Simulation summary

clean, distorted cubic TaN(100) surface, Cl atom (in Cl2Ga; bonded to Ga, and to Ta of the surface; one of 2 alike) of reacted GaCl3 (split into Cl2Ga (on Ta) and Cl (on Ta)), surface concentration Γ = 0.65 nm⁻²; r2SCAN on r2SCAN+rVV10 geometries (remark: the thin slab distorts; the surface is metastable, as it has a lower form; other products may be lower); ground-state Bader charge of Cl: -0.67 e; q_Bader(Cl) with the core hole (hole charge included): -0.04 e; adsorbate Bader electron gain in the core-hole state (overstates charge transfer): 0.57; peak-to-peak variation of the initial-state chlorine 2p3/2 shift among like atoms: 0.05 eV
hydroxylated (1̄11) surface of monoclinic ZrO₂ with 4.5 bridging OH groups per nm², Cl atom (bonded to Si, and to Zr of the surface; accepting an H bond from O) of intact adsorbed Si(nPr)Cl3, surface concentration Γ = 0.75 nm⁻²; r2SCAN on r2SCAN+rVV10 geometries (remark: partly dissociated, with a bond stretched by over 18%; at best metastable, as a reacted form is lower; a bond of the surface opens); ground-state Bader charge of Cl: -0.76 e; q_Bader(Cl) with the core hole (hole charge included): -0.02 e; adsorbate Bader electron gain in the core-hole state (overstates charge transfer): 0.17
bare, unpassivated (101̄0) GaN, Cl atom (bonded to Ga of the surface) of reacted Si2Cl6 (split into Cl4Si2 (on Ga and N) and 2 × Cl (on Ga)), surface concentration Γ = 1.01 nm⁻²; r2SCAN on r2SCAN+rVV10 geometries (remark: other products may be lower); ground-state Bader charge of Cl: -0.64 e; q_Bader(Cl) with the core hole (hole charge included): 0.07 e; adsorbate Bader electron gain in the core-hole state (overstates charge transfer): 0.25
hexagonal La₂O₃ with a bare (0001) surface, Cl atom (in Cl3Si; bonded to Si, and to La of the surface; one of 3 alike) of reacted SiCl4 (split into Cl3Si (on La and O) and Cl (on La)), surface concentration Γ = 0.83 nm⁻²; r2SCAN on r2SCAN+rVV10 geometries (remark: other products may be lower; a little less sure, as it converged slowly); q_Bader(Cl) with the core hole (hole charge included): 0.02 e; adsorbate Bader electron gain in the core-hole state (overstates charge transfer): 0.14
bare Ta(110) surface, Cl atom (bonded to Mo) of intact adsorbed MoCl5, surface concentration Γ = 0.81 nm⁻²; r2SCAN on r2SCAN+rVV10 geometries (remark: at best metastable, as a reacted form is lower; a charge-transfer final state, so the main line may lie higher); q_Bader(Cl) with the core hole (hole charge included): 0.00 e; adsorbate Bader electron gain in the core-hole state (overstates charge transfer): 0.82
F/Si(111) (1 ML, one F on each top Si), Cl atom (in Cl3Zr; bonded to Zr; one of 3 alike) of reacted ZrCl4 (split into Cl3FZr (with F from the slab, on F) and Cl (on Si)), surface concentration Γ = 0.87 nm⁻²; r2SCAN on r2SCAN+rVV10 geometries (remark: an idealized termination; other products may be lower); ground-state Bader charge of Cl: -0.57 e; q_Bader(Cl) with the core hole (hole charge included): 0.12 e; adsorbate Bader electron gain in the core-hole state (overstates charge transfer): 0.14
surface-hydroxylated m-HfO₂(1̄11) (2.3 OH_t and 2.3 OH_br per nm²), Cl atom (in Cl2OV; bonded to V, and to Hf of the surface) of the adsorbed product of the step O-H* + VOCl3 → O-VOCl2* + HCl, surface concentration Γ = 0.76 nm⁻²; r2SCAN on r2SCAN+rVV10 geometries (remark: the product may have lower forms); ground-state Bader charge of Cl: -0.59 e; q_Bader(Cl) with the core hole (hole charge included): 0.05 e; adsorbate Bader electron gain in the core-hole state (overstates charge transfer): 0.26
bare Al(111), Cl atom (bonded to W) of intact adsorbed WCl5, coverage 0.91 per nm²; r2SCAN on r2SCAN+rVV10 geometries (remark: may be in another magnetic state; a charge-transfer final state, so the main line may lie higher); q_Bader(Cl) with the core hole (hole charge included): 0.02 e; adsorbate Bader electron gain in the core-hole state (overstates charge transfer): 0.91
bare W(110) surface, Cl atom (bonded to 3 W of the surface; one of 2 alike) of reacted WCl6 (split into Cl4W (on W) and 2 × Cl (on W)), surface concentration Γ = 0.88 nm⁻²; r2SCAN on r2SCAN+rVV10 geometries (remark: other products may be lower); ground-state Bader charge of Cl: -0.64 e; q_Bader(Cl) with the core hole (hole charge included): -0.12 e; adsorbate Bader electron gain in the core-hole state (overstates charge transfer): 0.56; peak-to-peak variation of the initial-state chlorine 2p3/2 shift among like atoms: 0.13 eV
AlN(0001) surface with three F atoms per four surface Al atoms, Cl atom (bonded to Si, and to Al of the surface; Cl-Si 2.09 Å, Cl-surface Al 2.38 Å) of intact adsorbed SiCl4, surface concentration Γ = 1.00 nm⁻²; r2SCAN on r2SCAN+rVV10 geometries (remark: the slab has an unscreened polarization field; at best metastable, as a reacted form is lower; a bond of the surface opens); ground-state Bader charge of Cl: -0.71 e; q_Bader(Cl) with the core hole (hole charge included): -0.04 e; adsorbate Bader electron gain in the core-hole state (overstates charge transfer): 0.18
chlorinated rutile TiO2(110), with 2.6 terminal Cl and 2.6 bridging Cl per nm², surface Cl atom (bonded to Cl and Ti; 0.2 Å above the adsorbate-free surface's top heavy atom) beside reacted F2 (split into 2 × F (on Ti)), coverage 0.87 per nm²; r2SCAN on r2SCAN+rVV10 geometries (remark: other products may be lower); ground-state Bader charge of Cl: -0.12 e
RhSi in Pnma, #62, V_Si–Cl complex, Cl with 6 Rh and 2 Si neighbors; DFT-r2SCAN; q_Bader(Cl): -0.48 e; Cl Bader volume: 15.1 Å³
bare TiN(100), Cl atom (bonded to Ti of the surface) of reacted SiMeCl3 (split into CH3Cl2Si (on Ti) and Cl (on Ti)), coverage 0.86 per nm²; r2SCAN on r2SCAN+rVV10 geometries (remark: other products may be lower); ground-state Bader charge of Cl: -0.70 e; q_Bader(Cl) with the core hole (hole charge included): -0.02 e; adsorbate Bader electron gain in the core-hole state (overstates charge transfer): 0.41
bare, unpassivated (110) GaAs, Cl atom (bonded to Ta; one of 5 alike) of intact adsorbed TaCl5, surface concentration Γ = 0.74 nm⁻²; r2SCAN on r2SCAN+rVV10 geometries; ground-state Bader charge of Cl: -0.51 e
Ir(111)-(2×2)-O (θ = 1/4, fcc sites), Cl atom (bonded to Ir of the surface) of reacted WOCl4 (split into Cl3OW (on Ir and O) and Cl (on Ir)), surface concentration Γ = 0.98 nm⁻²; r2SCAN on r2SCAN+rVV10 geometries (remark: other products may be lower); ground-state Bader charge of Cl: -0.38 e; q_Bader(Cl) with the core hole (hole charge included): 0.06 e; adsorbate Bader electron gain in the core-hole state (overstates charge transfer): 0.64
bare Co(0001), Cl atom (in Cl4W; bonded to W, and to 2 Co of the surface; Cl-W 2.40 Å, Cl-surface Co 2.53 to 2.61 Å) of reacted WCl6 (split into Cl4W (on Co) and 2 × Cl (on Co)), coverage 1.19 per nm²; r2SCAN on r2SCAN+rVV10 geometries (remark: other products may be lower); ground-state Bader charge of Cl: -0.56 e; q_Bader(Cl) with the core hole (hole charge included): -0.04 e; adsorbate Bader electron gain in the core-hole state (overstates charge transfer): 0.77
bare Au(111) surface, Cl atom (in Cl3Ti; bonded to Ti; one of 3 alike) of the adsorbed product of the step TiCl4 → TiCl3* + Cl*, surface concentration Γ = 0.86 nm⁻²; r2SCAN on r2SCAN+rVV10 geometries (remark: the real surface's full reconstruction is left out; the product may have lower forms); ground-state Bader charge of Cl: -0.51 e; q_Bader(Cl) with the core hole (hole charge included): 0.04 e; adsorbate Bader electron gain in the core-hole state (overstates charge transfer): 0.65
4H-SiC, Cl_C-As_Si associate, 4H polytype, charge 0, on the Si site with 4 C at 1.89 to 1.90 Å and the C site with 4 Si at 1.88 to 1.90 Å, atom: Cl with 3 Si at 2.18 to 2.60 Å and 1 As at 2.76 Å, part of the defect; DFT-r2SCAN; ground-state Bader charge of Cl: -0.87 e
bare, unpassivated (111) Cu₂O, Cl atom (bonded to 2 Cu of the surface; one of 2 alike) of reacted Si2Cl6 (split into Cl4Si2 (on Cu and O) and 2 × Cl (on Cu)), surface concentration Γ = 0.81 nm⁻²; r2SCAN on r2SCAN+rVV10 geometries (remark: another termination may be more stable; the surface is metastable, as it has a lower form; other products may be lower); ground-state Bader charge of Cl: -0.55 e; q_Bader(Cl) with the core hole (hole charge included): 0.03 e; adsorbate Bader electron gain in the core-hole state (overstates charge transfer): 0.32; peak-to-peak variation of the initial-state chlorine 2p3/2 shift among like atoms: 0.20 eV
hydroxyl-covered α-Al₂O₃(11̄02) bearing 4.1 bridging and 4.1 terminal OH per nm², Cl atom (bonded to Al of the surface; accepting an H bond from O) of reacted HCl (split into Cl (on Al) and H (on O)), surface concentration Γ = 0.82 nm⁻²; r2SCAN on r2SCAN+rVV10 geometries (remark: other products may be lower); ground-state Bader charge of Cl: -0.82 e; q_Bader(Cl) with the core hole (hole charge included): 0.01 e; adsorbate Bader electron gain in the core-hole state (overstates charge transfer): 0.17
excess chlorine atom in a-Ta₅₀C₂₅N₂₅, in one cell, at the highest saddle of the easiest endless path, with nearby atoms Ta 2.34, Ta 2.35, Ta 2.35, N 2.57, Ta 2.57 Å away; DFT-r2SCAN (remark: a learned potential made the glass); partial charge on chlorine from Bader analysis: -0.84 e; Cl partial volume (approx.): 16.3 Å³; largest displacement of any host atom (here Ta): 0.61 angstrom